Simulation summary

Crystal	Space group	Case	Method	Remark	Result
Mg2STe	R3m	neutral Mg vacancy (next to 1 S and 3 Te), 64-atom cell, from the pure elements	DFT (PBEsol)	doubtful	defect formation enthalpy ΔHf 3.4 eV
trigonal Al2GaB3N6	P31m, No. 157	-	PET-MAD-S 1.6 (machine-learned potential)	-	isotropic shear modulus μ (Hill approximation) 141.4 GPa; VRH-averaged elastic modulus E 360.2 GPa; highest zone-center phonon frequency of the computed cell 1050 cm-1; energy of mixing ΔE_mix (reference states: AlBN2 and GaBN2, both in space group P3m1) -2.789 meV per atom; VRH Poisson's ratio 0.274; Vickers hardness HV from an empirical formula 21.34 GPa